Task: estimate the r2SCAN result for an O vacancy with added F near the interface of orthorhombic Hf0.5Zr0.5O2(100) on amorphous SiO2 (3.0 Å into the orthorhombic Hf0.5Zr0.5O2 from interface 1) (remark: one site in one model; a nearby site is lower; a lower state of another sort isn't counted; not checked against measurements).
Answer: binding energy (positive if bound) relative to interstitial F 3.5 Å into the orthorhombic Hf0.5Zr0.5O2 (Fermi level at the VBM of orthorhombic Hf0.5Zr0.5O2) 3.16 eV and binding energy (positive if bound) relative to interstitial F 3.5 Å into the orthorhombic Hf0.5Zr0.5O2 (Fermi level at mid-gap of orthorhombic Hf0.5Zr0.5O2) 3.16 eV